DFT results

Calculations on Ga3NAs2 in P3m1 with PBEsol yield a DOS near EF (about ±0.2 eV) of 0.097 states/eV per atom. Calculations on SnHfSe₄ in P2/m with PBE+D3(BJ) yield a bulk modulus B0 of 35 GPa. Calculations on VTaMgO₆ in Amm2 with PBE (remark: doubtful: the cell isn't fully relaxed) yield a conduction-band effective mass of 2.42 m_0. With r²SCAN, we obtain for NiMoSi in F4̄3m a magnetic moment of 0.64 μB/atom. With PBEsol, we obtain for a neutral Ta vacancy in HfTaSi2 in R-3m (28-atom cell) a mean outward relaxation of the nearest neighbours around the defect of -0.288 Å and a greatest distance moved by any host atom of 0.291 Å. With PBE+D3(BJ), we obtain for a sheet of MoSSe in P6₃mc (1L) a cleaving energy of 0.57 J/m². Calculations on ordered Cd₀.₅Zn₀.₅S(112̄0) in P3m1 (t_film = 7.9 Å) with PBE yield a theoretical minimum direct band gap of 2.203 eV. Calculations on ZrLi₂SiO₅ in P4/nmm with MACE-MPA-0 (machine-learned potential) yield a bulk modulus B0 of 122 GPa. With PBE, we obtain for Cu₆PtPd in Fm3̄m a DOS near EF (about ±0.4 eV) of 0.398 states/eV per atom, a polycrystalline shear modulus in the Voigt-Reuss-Hill approximation of 51.07 GPa, a Hill Young's modulus EH of 138.4 GPa, a largest normal-mode wavenumber at the simulation cell's Brillouin-zone center of 241.1 cm^-1 and a mixing energy relative to PtCu₃ and PdCu₃ in the Pm3̄m structure of -4.913 meV/atom. With PBE, we obtain for InAuMnZr(1 1 0) in P4mm (t_film = 4.9 Å) a DOS near EF (about ±0.2 eV) of 0.792 states/eV per atom, a spin polarization P close to the Fermi level of -37.59 % and a largest single-site spin moment (m_max) of 3.356 Bohr magnetons. With r²SCAN, we obtain for Ga₂BAs₃(112̄0) in P3m1 (t_film = 5.8 Å) a mean distance to the closest neighbouring atom of 2.246 Å, a film thickness t from the outermost nuclear positions of 4.543 Å and a shortest interatomic contact of 2.029 Å. Calculations on a neutral Cl vacancy in a sheet of CrOCl (24-atom cell) with PBEsol (remark: doubtful) yield an ionization potential (IP) of 5.50 eV. Calculations on the neutral V_Si defect (site 2 of 2) in ordered Si₀.₇₅Ge₀.₂₅O₂ in C2 (48-atom simulation cell) with PBEsol yield a net μ_spin per cell of 4 Bohr magnetons and a largest single-site spin moment (m_max) of 0.699 Bohr magnetons. Calculations on the neutral Nᵢ defect in In₂AlSc₃N₆ in P31m (vs. pure elements, 36 atoms/cell) with PBEsol yield an E_form of 3.06 eV. With SevenNet-l3i5+D3(BJ) (machine-learned potential), we obtain for the neutral Se_Zr defect (next to 6 Se) in Zr₃S₂Se₄ in P3̄m1 (vs. pure elements, 36 atoms/cell) an E_form of 4.67 eV. Measurements on SnO2 (phase not stated) find an electron affinity of 4.3 eV (conduction band minimum relative to vacuum). Calculations on tin dioxide(0001) in P3₂21 (t_film = 6.4 Å) with PBE yield a CBM depth below vacuum of 6.58 eV. With r2SCAN+D3(BJ)-ATM, we obtain for Sc3In5BAl3N12 in P31m a heat of formation of -0.89 eV/atom. With PBEsol, we obtain for the (100) surface of AlSnN2Br in I-4m2 (3.7 Å film) a surface energy σ of 0.37 J/m². With HSE06@PBE, we obtain for ordered Na₀.₅Li₀.₅Ta₀.₅Nb₀.₅O₃ in C2 a theoretical widest DOS gap near the Fermi level EF of 5.950 eV and a theoretical gap between the highest occupied and lowest unoccupied levels of 5.950 eV. With PBEsol, we obtain for a neutral Na vacancy (8-fold site) in K3Na3B2S6 in P-1 (28-atom cell) (remark: doubtful) a net μ_spin per cell of 0.281 Bohr magnetons and a largest single-site spin moment (m_max) of 0.090 Bohr magnetons. Calculations on lanthanum lutetium oxide in P2₁/m with PBE yield a shortest interatomic contact of 2.180 Å. With PBE, we obtain for FeB-type zirconium monosilicide(0 1 0) (t_film = 7.5 Å) a DOS near EF (about ±0.2 eV) of 0.453 states/eV per atom. Calculations on a sheet of indium monoselenide in R3m (3-layer) with PBE+D3(BJ) yield a mean distance to the closest neighbouring atom of 2.656 Å, a height difference Δz between the highest and lowest atoms of 21.99 Å and an average interlayer spacing of 8.308 Å. Calculations on ScGaN2 in P3m1 with r²SCAN yield a unit-cell edge length a of 3.373 Å, a c lattice constant of 5.266 Å, a calculated density of 4.567 g/cm3, a mean distance to the closest neighbouring atom of 1.990 Å and a shortest interatomic contact of 1.946 Å. With PET-OMat-S+D3(BJ) (machine-learned potential), we obtain for a sheet of tetradymite-type Sb2SeTe2 in R-3m (3 layers) a cleaving energy of 0.40 J/m². With PBE0@PBE, we obtain for yttrium niobate(0 0 1) in P2/c (t_film = 5.3 Å) a CBM depth below vacuum of 2.04 eV. With PBEsol, we obtain for the neutral V_Sc defect in wolframite-type scandium tantalate (vs. pure elements, 24 atoms/cell) an E_form of 14.73 eV. Calculations on LiNa₂N₃O₆ in Imm2 with PBEsol yield a heat of formation of -0.96 eV/atom. With HSE06, we obtain for arsenopyrite-type FeSbS a theoretical band gap of 1.37 eV. With LAK, we obtain for ordered Sn₀.₅Ge₀.₂₅Si₀.₂₅ in P3m1 a DOS near EF (about ±0.4 eV) of 0.084 states/eV per atom. Calculations on a (111) film of InLa₃ (thickness of about 9 Å, with substitution of the outermost In by Al) with PBE yield a DOS near EF (about ±0.2 eV) of 1.370 states/eV per atom. With r²SCAN, we obtain for the neutral V_Mo defect (site 2 of 3) in Mo₃TiCN₃ in P3m1 (32-atom simulation cell) a DOS near EF (about ±0.4 eV) of 0.425 states/eV per atom.